Computed values

HSE06 gives F$_4$O$_5$P$_2$Zr (P2$_1$/m) a theoretical least direct gap of 6.38 eV.

r²SCAN predicts that the calcium gallium tin nitride Ca$_2$GaSnN$_3$ (Cm) has a volume of 14.8 Å³ per atom.

GGA-PBEsol predicts that the (01-15) facet of Zr-Nb-Mn compound Zr$_2$Nb$_4$Mn$_7$ (R-3m) (nonmagnetic calculation) has a work function of 4.16 eV.

r²SCAN gives C$_2$Cs$_9$I$_7$N$_2$ (Immm) a net moment of 0.00 μB per atom.

r²SCAN gives MnCoRhSb (F-43m) a volume of 14.7 Å³ per atom.

r²SCAN predicts that Mg3MnScN4 (I-4m2) has a volume of 14.3 Å³ per atom.

r²SCAN gives the manganese nitride Mn$_4$N$_3$ (I4/mmm) a shear modulus of 101 GPa and a Young's modulus of 244 GPa.

r²SCAN predicts that the rubidium copper vanadium oxide Rb$_2$CuVO$_4$ (F-43m) has a net moment of 0.00 μB per atom.

r²SCAN gives CaFe2ScN3 (Pmmm) a theoretical band gap of 0.00 eV.

HSE06 predicts that the silver titanium fluoride AgTiF$_6$ (P4/m) has a theoretical band gap of 2.63 eV.

r²SCAN predicts that Pt2Au2IrO5 (Pmn21) (no spin) has a volume of 12.5 Å³ per atom.

r²SCAN predicts that the vanadium nickel silicide V$_2$Ni$_3$Si (P6$_3$/mmc) has a density of 7.26 g/cm³, an energy above competing phases of -10 meV/atom, a cohesive energy of 5.09 eV/atom and a states at Fermi level of 0.46 per eV per atom.